With PBEsol, we obtain for ScCu$_{3}$Ga$_{2}$O$_{6}$ [C2/m] an average volume per atom of 11.4 Å^3/atom. With PBE, we obtain for Cs$_{2}$SnCl$_{6}$ [I4/mmm] a density ρ of 3.205 g/cc, an avg. NN distance r$_{NN}$ of 2.772 Å, a cell length a of 7.594 Å, a length of lattice vector c of 10.73 Å and an average nearest-neighbor distance at the 8-coordinate Cs site of 3.801 Å. With r2SCAN, we obtain for a 2D sheet of BaSiCS (same cell size and shape as PbSiCS) (remark: doubtful: the gap is so narrow that the bands may be crossed or inverted) a calculated smallest direct gap of 0.364 eV. Calculations on HgAl2Te4 [I-4] with r2SCAN yield an E$_{f}$ of -0.48 eV/atom. Calculations on GaSc3O6 [R-3] (at 3 GPa) with PBE (remark: without LO-TO splitting) yield an ω$_{max}$(Γ) of 644 cm^-1. With PBEsol, we obtain for wurtzite AlSb ((10$\bar{1}$0)-plane biaxial strain: -1%) an elastic strain energy of 2.197 meV/atom and an average in-plane stress (σ$_{xx}$ + σ$_{yy}$)/2 (tensile > 0) of -1.107 GPa. With PBE+D3(BJ), we obtain for Au5HBr4 [I4/mmm] an E$_{f}$ of 0.03 eV/atom. Calculations on L10 AuCu [P4/mmm] with EAM (force field) (remark: doubtful: it relaxed to a cell whose proportions differ from the given one's by over 8%; without LO-TO splitting) yield an ω$_{max}$(Γ) of 196 cm^-1. Calculations on CeOTe [P3m1] ((11$\bar{2}$0)-plane biaxial strain: -1.6%) with PBE yield a net magnetic moment μ of 0.02 μB per atom. Calculations on IrCuAl$_{2}$ [P4/mmm] (pressure: 2 GPa) with PBE yield an average volume per atom of 13.4 Å^3/atom. With SCAN, we obtain for a sheet of WMoSe4 a VBM depth below vacuum of 5.42 eV. With rSCAN, we obtain for RuSi [P$\bar{6}$m2] an average volume per atom of 13.3 Å^3/atom.